When Sr3CoO6 in C2/m, no. 12 is calculated with r2SCAN, the mean radius of the first coordination shell around the strontium site is 2.666 Å.
We ran r2SCAN on Sr5AsP7 in Cm, no. 8 and found that its mean radius of the first coordination shell around the strontium site is 3.204 Å.
We ran PBEsol on La2Sr2S3OCl2 in Pm and found that its mean radius of the first coordination shell around the strontium site is 2.767 Å.
We ran PBEsol on Sr2SiGeO6 in P21 (on the lattice of Ba2SiGeO6) and found that its mean radius of the first coordination shell around the strontium site is 2.794 Å.